r2SCAN+rVV10 predicts that BiScO₄ in No. 2 has a ρ of 6.95 g/cc, a decomposition energy (negative if stable) of 24 meV atom⁻¹ and a crystal binding energy relative to isolated atoms of 5.23 eV per atom. r2SCAN+rVV10 gives Mg₂InNbN₄ in No. 121 a formation energy per atom of -0.93 eV per atom. DFT-HSE06 gives RbKPdTeO₅ in No. 11 a theoretical electronic band gap of 3.52 eV. DFT-r2SCAN predicts that KAlTe₂ in No. 140 has a K0 of 21 GPa. r2SCAN+rVV10 gives titanium monotelluride in No. 194 a ρ of 6.42 g/cc, a decomposition energy (negative if stable) of 51 meV atom⁻¹, a crystal binding energy relative to isolated atoms of 4.49 eV per atom and a density of states at the Fermi level of 0.41 per eV per atom. DFT-r2SCAN gives CaNiSb in No. 187 (treated as non-magnetic) an average volume per atom of 22.8 Å³/atom. DFT-r2SCAN predicts that the (100) facet of PdAsP in No. 198 (remark: on (100), S next to Pd, H to P) has an activation barrier Ea for H₂S(ads) dissociation calculated with the r2SCAN functional of 0.15 eV, a H₂S dissociation TS energy (r2SCAN) of -0.33 eV and a final-state energy for H₂S dissociation onto adjacent sites (r2SCAN) of -0.66 eV. DFT-r2SCAN gives Pd₃Pt₅Au₄ in No. 2 a formation energy per atom of -0.03 eV per atom. DFT-r2SCAN gives TaW2Si in P4/nmm an average volume per atom of 15.6 Å³/atom. r2SCAN+rVV10 predicts that Ru₂ZnSn in No. 225 (remark: the magnetic order is undecided) has a highest magnetic moment on any atom of 0.21 Bohr magnetons, a saturation magnetic polarisation Js of 0.08 T, an absolute value of the spin polarization at EF of 37 % and an energy advantage of parallel spin alignment over the best alternative arrangement of 2 meV per magnetic atom. DFT-r2SCAN gives the (30-32) facet of YHf₂B₆ in No. 191 a γ_surf of 2.86 J m⁻². DFT-HSE06 gives GdAcUO₆ in No. 11 a theoretical Eg^dir of 3.33 eV. DFT-r2SCAN predicts that LuZrN2 in R-3m has a magnetization M of 0.00 Bohr magnetons per atom. DFT-r2SCAN gives MgPdHg₂ in No. 139 a magnetization M of 0.00 Bohr magnetons per atom. DFT-r2SCAN predicts that ordered CuW₀.₅Mo₀.₅O₄ in No. 12 has a formation energy per atom of -1.66 eV per atom. r2SCAN+rVV10 predicts that Se₃O₄ in No. 152 has a ρ of 3.86 g/cc, a decomposition energy (negative if stable) of 99 meV atom⁻¹ and a crystal binding energy relative to isolated atoms of 3.33 eV per atom. DFT-r2SCAN predicts that Pb2Hf5N4 in R-3m has a formation energy per atom of -1.35 eV per atom. DFT-r2SCAN gives Ni₃Al₃Si₄ in No. 229 an average volume per atom of 13.3 Å³/atom. DFT-r2SCAN predicts that rock-salt zirconium nitride in No. 225 has a formation energy per atom of -1.94 eV per atom. When it is measured, the formation enthalpy is -365.3 kJ/mol (298.15 K). DFT-r2SCAN gives the (11-1) facet of iron antimonate in No. 13 a γ_surf of 0.94 J m⁻². DFT-PBEsol gives Dy₅Sc₃Ir₂In₂ in No. 216 a K0 of 76 GPa. DFT-r2SCAN gives Sc₆Ge₂VS₆ in No. 225 a formation energy per atom of -1.76 eV per atom. r2SCAN+rVV10 predicts that RbGaTe₂ in No. 122 has an average volume per atom of 36.6 Å³/atom. DFT-HSE06 gives TiSi₂O₆ in No. 15 an average volume per atom of 11.7 Å³/atom.